Simulation summary

PET-OMat-S (machine-learned potential) gives AlGa2In2P5 in #44 a G_Hill of 39.34 GPa, an E_VRH of 99.34 GPa, a Hill-averaged Poisson ratio of 0.263, a hardness (Vickers, empirical estimate) of 5.941 GPa, a longitudinal sound speed in the polycrystalline material of 5.538 km s⁻¹ and a speed of sound (shear waves, polycrystal) of 3.143 km s⁻¹.
MACE-MPA-0+D3(BJ) (machine-learned potential) gives In3GaTeSe3 in P3m1 a G_Hill of 14.55 GPa, an E_VRH of 37.13 GPa, an elastic modulus C11 of 66.04 GPa, an elastic modulus C12 of 24.55 GPa, an elastic modulus C13 of 11.33 GPa and an elastic modulus C33 of 36.90 GPa.
PBE gives PbSb2O6 in P-31m a G_Hill of 43.38 GPa, an E_VRH of 112.7 GPa, an elastic modulus C11 of 211.4 GPa, an elastic modulus C12 of 100.8 GPa, an elastic modulus C13 of 51.50 GPa and an elastic modulus C33 of 97.09 GPa.
PET-OMAD-S (machine-learned potential) predicts that NbTaN2 in #187 has a G_Hill of 180.7 GPa, an E_VRH of 452.7 GPa, an elastic modulus C11 of 527.8 GPa, an elastic modulus C12 of 201.6 GPa, an elastic modulus C13 of 187.2 GPa and an elastic modulus C33 of 538.8 GPa.